Computed values

GGA-PBEsol predicts that a LaRhGa3(1 0 0) slab (I4mm, no. 107) (6.4 Å film) has a vacuum work function of 3.96 eV.
DD-r2SCANH gives a selenium substitutional on oxygen (SeO) in Sn2OF5 (C2/m, no. 12) (1 in 4) a calculated largest Eg near the Fermi energy of 5.007 eV and a calculated energy of the lowest unoccupied state relative to the highest occupied state of 5.007 eV.
r2SCAN-L gives a neutral Rh vacancy in Nb2RhAl3 (P63/mmc) (36-atom cell, from the pure elements) (remark: doubtful: it includes the strain energy of another functional's geometry) a defect formation energy of 2.96 eV.
MGGAC gives a Tl2CdGeS4(1 0 0) slab (I-42m, no. 121) (3.8 Å film) an electron affinity χ of 4.70 eV.
r2SCAN+D4 gives Ca2Zn4Ga3Si (P-4m2, no. 115) (remark: doubtful) an average DOS within approximately ±0.4 eV of the Fermi level of 0.281 states/eV per atom.
r2SCAN+SOC gives a Sn4GeTe5(1 1 0) slab (I4, no. 79) (13.9 Å film) an ionisation energy of 4.51 eV.
PET-OMat-S (machine-learned potential) predicts that a Mg2ZnSSe2(1 0 0) slab (Cmc21, no. 36) (12.3 Å film) has a specific surface energy of 0.43 J/m2.
r²SCAN gives a neutral Co vacancy (13-fold site) in Ti5Co6Cu (C2/m) (24-atom cell, from the pure elements) a defect formation energy of 0.55 eV.